Computed values

Calculations on In6As5Sb (P3m1) with PBEsol yield a cell volume per atom of 29 Å3/atom.

With HISS, we obtain for Pd5Ag intermetallic (P4/mmm) a cell volume per atom of 15 Å3/atom.

Calculations on Ca2Mg3Au intermetallic (R-3m) with WC yield a cell volume per atom of 25 Å3/atom.

With PET-MAD-S 1.6 (machine-learned potential), we obtain for Y4SbS3 (I4/mmm) a cell volume per atom of 23 Å3/atom.